PET-MAD gives the (112) surface of MoFe2B4 (Immm) a non-dissociative N₂ adsorption energy for structures optimised and evaluated with a machine-learning interatomic potential of -0.77 eV.

PET-MAD gives the (111) NiRhAs surface (No. 129) a non-dissociative N₂ adsorption energy for structures optimised and evaluated with a machine-learning interatomic potential of -0.31 eV.

PET-MAD gives the (0001) MgTi₃Co₄ surface (No. 166) a non-dissociative N₂ adsorption energy for structures optimised and evaluated with a machine-learning interatomic potential of -0.67 eV.

PET-MAD predicts that the (201) Cr₃B₂ surface (No. 127) has a non-dissociative N₂ adsorption energy for structures optimised and evaluated with a machine-learning interatomic potential of -0.65 eV.

PET-MAD gives the (110) FeCo₃Al₂ surface (No. 123) a non-dissociative N₂ adsorption energy for structures optimised and evaluated with a machine-learning interatomic potential of -0.91 eV.

PET-MAD gives the (11-22) Zr₅Sn₃S surface (No. 193) a non-dissociative N₂ adsorption energy for structures optimised and evaluated with a machine-learning interatomic potential of -2.24 eV.

PET-MAD predicts that the (0001) Sm₂Mg₂Zn₁₅ surface (No. 166) has a non-dissociative N₂ adsorption energy for structures optimised and evaluated with a machine-learning interatomic potential of -0.37 eV.